Computed values

| Compound | Space group | System | Theory | Remark | Result |
|---|---|---|---|---|---|
| Na2CdSiSe4 | I-4 | Bi substituting for Si, 1 in 4 | mBJ | - | net spin moment of the cell 1 μB; largest spin moment on one atom 0.179 μB |
| Ruddlesden-Popper Sr2TiO4 | I4/mmm | As substituting for O (next to 1 Ti), 1 in 20 | WC | - | net spin moment of the cell 1 μB; largest spin moment on one atom 0.634 μB |
| monoclinic MoOCl3 | C2 | neutral O vacancy (V_O), 30-atom cell | DFT-LDA | doubtful: the moment doesn't fit the electron count, so bands are partly filled on this k-mesh | net spin moment of the cell 7.728 μB; largest spin moment on one atom 1.395 μB |
| rhombohedral CuFeO3 | R-3 | neutral Fe interstitial (Fe_i), 40-atom cell | DFT (r2SCAN) | not the ground state | net spin moment of the cell 26 μB; largest spin moment on one atom 3.809 μB |
| tetragonal Zr3HfO8 | I-42m | Ta incorporated on the Zr sublattice (Ta_Zr) (site 2 of 2), 1 in 12 | DFT (PBEsol) | doubtful: the moment doesn't fit the electron count, so bands are partly filled on this k-mesh | net spin moment of the cell 0.776 μB; largest spin moment on one atom 0.521 μB |
| tetragonal Bi2InCu2Se2O4 | I4/mmm | Fe incorporated on the Bi sublattice (Fe_Bi), 1 in 8 | HSE12 | - | net spin moment of the cell 2.525 μB; largest spin moment on one atom 2.725 μB |
| LiH3N3C3O3Cl | R3m | S substituting for Cl, 1 in 4 | PBEsol+SOC | - | net spin moment of the cell 0.998 μB; largest spin moment on one atom 0.502 μB; largest orbital moment on one atom, in size 0.001 μB |
| orthorhombic Mn6B2Si | Immm | Ni incorporated on the Mn sublattice (Ni_Mn) (3-fold site), 1 in 24 | HSEsol | doubtful: the cells may be in different spin or electronic states, so their differences needn't come from the stated change | net spin moment of the cell 63.57 μB |
| cubic Y2O3 | Ia-3 | Ru substituting for Y (site 1 of 2), 1 in 16 | DFT (PBEsol) | - | net spin moment of the cell 1 μB; largest spin moment on one atom 0.708 μB |
| monoclinic GeS2O8 | C2/m | neutral Li at an interstitial site (Li_i), 33-atom cell | DFT (r2SCAN) | - | net spin moment of the cell 1 μB; largest spin moment on one atom 0.397 μB |
| post-perovskite MgGeO3 | - | In incorporated on the Ge sublattice (In_Ge), 25% In | DFT (PBEsol) | - | net spin moment of the cell 1 μB; largest spin moment on one atom 0.198 μB |
| AlN | F-43m | Sb substituting for Al, 1 in 27 | TM | doubtful | net spin moment of the cell 0.427 μB; largest spin moment on one atom 0.046 μB |